formula & space group & system & functional & theoretical band gap E$_{g}$ [eV] \\
\hline
Sc$_{3}$Zn$_{4}$Si$_{2}$ (10-10) surface & P-62m & film thickness 22.2 Å & HSE & 0.00 \\